DFT results

LAK on r²SCAN geometries run on amorphous InGaZnO₄ with a low mass density of 5.24 g cm⁻³, O atom (bonded to 2 Ga and 1 Zn; to 2 Ga and 2 Zn without the defect; 3.66 Å from the defect) at interstitial H (charge +1; as a hydroxyl; nearest metals Ga at 2.5 Å, Zn at 2.5 Å, Zn at 2.9 Å, In at 3.1 Å and In at 3.4 Å) (remark: such values missed their lab check; a learned potential made the glass) finished: C_Q (e²qQ/h) of ¹⁷O = 4.64 MHz